cubic La1 O6 Os1 Ra2 (#225) (+3% biaxial strain in the (001) plane) was studied in MS1, where its highest spin magnetic moment among all atomic sites equals 2.112 Bohr magnetons, its median of the energy distribution of optical transitions equals 7.071 eV, its strain energy equals 22.41 meV/atom and its direction-averaged in-plane stress σip (positive for tension) equals 7.101 GPa.
rhombohedral Mg1 Ni1 O6 Sn2 (#146) was studied in r2SCAN+rVV10, where its highest spin magnetic moment among all atomic sites equals 1.694 Bohr magnetons.
triclinic Al1 Ca2 Cr1 F10 (#2) was studied in AM05, where its highest spin magnetic moment among all atomic sites equals 2.728 Bohr magnetons.
Within mBEEF, gamma-MnS (#186) (remark: not the ground state) is found to have a highest spin magnetic moment among all atomic sites of 4.501 Bohr magnetons. When it is measured, the ordered moment is 5 μB (wurtzite, for Mn).
Within PBEsol+SOC, Sr2CoZnO2Te2 (P3m1) is found to have a highest spin magnetic moment among all atomic sites of 2.116 Bohr magnetons and a largest magnitude of the atomic orbital moment μL of 0.162 Bohr magnetons.
LaCrCl2F4 (I4/mmm) (+1% biaxial strain in the (001) plane) was studied in DFT (LDA), where its highest spin magnetic moment among all atomic sites equals 2.960 Bohr magnetons.
monoclinic Co2 Hf1 S8 Zr2 (#12) (on the lattice of Mn2HfZr2S8) was studied in DFT-HSE06, where its highest spin magnetic moment among all atomic sites equals 1.034 Bohr magnetons.
triclinic Cu1 F6 Si1 (#2) was studied in WC, where its highest spin magnetic moment among all atomic sites equals 0.762 Bohr magnetons.
tetragonal Cl1 Pr1 S1 (#129) (+1.2% shear strain between [110] and [001]) was studied in B3LYP, where its highest spin magnetic moment among all atomic sites equals 1.912 Bohr magnetons.
CuMoO4 (Cmcm) was studied in WC, where its highest spin magnetic moment among all atomic sites equals 0.588 Bohr magnetons.
MgVF6 (C2/m) (-1% biaxial strain in the (100) plane) was studied in DFT-PBEsol, where its highest spin magnetic moment among all atomic sites equals 0.896 Bohr magnetons, its strain energy equals 0.691 meV/atom and its direction-averaged in-plane stress σip (positive for tension) equals -0.850 GPa.
Within rev-vdW-DF2, MnPt2Se6 (C2/m) (spins ferromagnetic) is found to have a highest spin magnetic moment among all atomic sites of 3.016 Bohr magnetons.